## Al2Ru (P4/mmm)
DFT (r2SCAN) results
electronic density of states near the Fermi level (within about 0.4 eV): 0.369 states/eV per atom

## trigonal TiZr3SSe7 (P3m1), (0001) in-plane biaxial strain of +1.2%
HSE06+D3 results
lattice strain Δd/d_0 of the (0001) planes: -0.453 %

## hexagonal HfAuGa (P-62m)
DFT (r2SCAN) results
mass density: 13.65 g/cc
mean nearest-neighbour distance: 2.733 Å
a-axis length: 7.471 Å
length of lattice vector c: 3.362 Å
mean Au-site bond distance (CN = 9): 2.795 Å

## monoclinic Sr3Ga2As4 (C2/m)
BEEF-vdW results
remark: doubtful: it includes the strain energy of another functional's geometry
E_f: -0.83 eV atom⁻¹

## hexagonal ZrScC4 (P6/mmm)
hybrid DFT (HSE06) results
calculated energy gap: 0.00 eV

## cubic TiOsFeAl (F-43m)
WC results
E_f: -0.51 eV atom⁻¹

## trigonal V2Sn2S3Se5 (P3m1), collinear AFM, moments changing sign from one (10-10) plane to the next
r²SCAN+D3(BJ) results
calculated energy gap: 0.00 eV

## trigonal NbTeSe (P-3m1)
r²SCAN+D3(BJ) results
mass density: 6.779 g/cc
mean nearest-neighbour distance: 2.682 Å
a-axis length: 3.579 Å
length of lattice vector c: 26.46 Å
mean Nb-site bond distance (CN = 6): 2.699 Å

## Au3Cu (Pmmn)
PET-OMat-S (machine-learned potential) results
E_f: -0.03 eV atom⁻¹
observed: Au3Cu (phase not stated): formation enthalpy -16.1 kJ/mol (298 K)

## NaCaPbNbO6 (F-43m), on the lattice of NaSrPbNbO6
hybrid DFT (HSE06) results
calculated energy gap: 3.47 eV

## rhombohedral KBiSTe (R3m), R3m-ordered, unlike-pair fraction 50%
DFT (LDA) results
total energy with respect to the R3m configuration with 33% unlike-atom pairs: 17.58 meV per atom

## monoclinic Cr2Ta2C3 (C2/m)
DFT (r2SCAN) results
a-axis length: 10.33 Å
cell length b: 3.018 Å
length of lattice vector c: 5.148 Å
mass density: 11.01 g/cc
mean nearest-neighbour distance: 2.022 Å
cell angle beta (conventional cell): 109.4 degrees